Simulation summary

gaseous ZrCl4(OMe2)⁻, doublet, anion of: tetrachloro(dimethyl ether)zirconium / ωB97X-D3(BJ) / largest Cl-Zr-O angle 173 degrees
gaseous ZrCl3(OtBu)⁻, doublet, anion of: (tert-butoxo)trichlorozirconium / ωB97X-D3(BJ) / largest Cl-Zr-O angle 136 degrees
gaseous ZrCl3(OCH2CF3)⁻, doublet, anion of: trichloro(2,2,2-trifluoroethoxo)zirconium / ωB97X-D3(BJ) / largest Cl-Zr-O angle 140 degrees